{"formula": "cubic Pt₂B", "sg": "Fm-3m, cubic", "xc": "r2SCAN", "wavelength at the reflectance minimum [nm]": 630, "R at the reflectance dip [%]": 54}
{"formula": "monoclinic C₈H₁₁FeO₅", "sg": "P2₁/m, monoclinic", "xc": "r2SCAN+rVV10", "electron density-of-states effective mass [m₀]": 29, "CB effective density of states at room temperature [per cm³]": 4e+21, "spacing of the two lowest conduction bands in the spin channel of the CBM [eV]": 0.04, "m_h* [m₀]": 3.2, "hole eff. mass (in-plane) [m₀]": 2.1, "density-of-states mass m_d* for holes [m₀]": 6.6}
{"formula": "tetragonal NbPd₉Ag₂", "sg": "P4/mmm, tetragonal", "xc": "r2SCAN", "shear modulus [GPa]": 57.4, "tensile modulus [GPa]": 155, "Poisson's ratio": 0.35, "calculated density [g/cm³]": 11.4, "B [GPa]": 171, "universal anisotropy": 1.1}
{"formula": "monoclinic Au₈Ga₂Sn", "sg": "C2/m, monoclinic", "xc": "r2SCAN", "V_zz at the Ga nucleus [×10²¹ V/m²]": -2.69, "asymmetry parameter of the electric field gradient at Ga": 0.60, "magnitude of e²qQ/h at the Ga site [MHz]": 11.1, "Ga NQR frequency ν_NQR (highest line) [MHz]": 5.88, "V_zz at the Sn nucleus [×10²¹ V/m²]": -10.0, "asymmetry parameter of the electric field gradient at Sn": 0.26}
{"formula": "tetragonal Y₂Pd₉Sb", "sg": "P4/mmm, tetragonal", "xc": "r2SCAN", "lightness (L*)": 77, "CIE a*": -1, "CIELAB b* (+ yellow, − blue)": -1, "C*_ab": 1}
{"formula": "tetragonal Ag₆GaSn", "sg": "P4/mmm, tetragonal", "xc": "r2SCAN", "Sn 5s orbital occupancy per atom": 1.7, "barycentre of the filled part of the Sn 5s band referenced to the Fermi energy [eV]": -7.41, "Sn 5p orbital occupancy per atom": 3.1, "barycentre of the filled part of the Sn 5p band referenced to the Fermi energy [eV]": -3.33}
{"formula": "orthorhombic AgZn₃Ga", "sg": "Cmcm, orthorhombic", "xc": "r2SCAN", "bare Drude plasma energy [eV]": 7.14, "minimum unscreened ħω_p over polarizations [eV]": 6.39, "energy of the lowest plasmon mode [eV]": 11.87, "plasmonic figure of merit −ε′/ε″ at 633 nm": 0.45, "solar-weighted absorptance of an optically thick sample [%]": 24, "daylight transmittance of a 10 nm film [%]": 10}
{"formula": "Zr5Ga2Sn2", "sg": "Cmce", "xc": "r2SCAN", "(ρλ)_max (worst transport axis) [×10⁻¹⁶ Ω m²]": 55.1}
{"formula": "tetragonal NbNiSi₂", "sg": "P4/nmm, tetragonal", "xc": "r2SCAN", "remark": "metallic, and in good metals electrons carry most of the heat", "Pugh's ratio B/G": 1.48, "longitudinal sound velocity v_L [km s⁻¹]": 7.46, "shear wave velocity [km s⁻¹]": 4.45, "mean sound velocity v_m [km s⁻¹]": 4.92, "Debye temperature (Θ_D) [K]": 612, "amorphous limit of the lattice thermal conductivity [W m⁻¹ K⁻¹]": 1.6}
{"formula": "orthorhombic SrPd₂Sn", "sg": "Pnma, orthorhombic", "xc": "r2SCAN", "Pd 4d orbital occupancy per atom": 9.5, "barycentre of the filled part of the Pd 4d band referenced to the Fermi energy [eV]": -2.77, "Sn 5s orbital occupancy per atom": 1.5, "barycentre of the filled part of the Sn 5s band referenced to the Fermi energy [eV]": -7.65, "Sn 5p orbital occupancy per atom": 3.1, "barycentre of the filled part of the Sn 5p band referenced to the Fermi energy [eV]": -2.62}
{"formula": "monoclinic Ba₂NpNbO₆", "sg": "C2/m, monoclinic", "xc": "HSE06", "calculated smallest direct gap [eV]": 0.85}
{"formula": "monoclinic NaCeAuSe₃", "sg": "P2₁/m, monoclinic", "xc": "r2SCAN+rVV10", "atomic volume [Å³ per atom]": 25.5}